1. reaction Ru(cod)(CO)2* → Ru(cod)(CO)* + CO* on Ru(0001), cod: 1,5-cyclooctadiene: r²SCAN+rVV10//rev-vdW-DF2 (remark: this method puts whole depositions too far uphill) reaction energy (each species adsorbed separately) -0.02 eV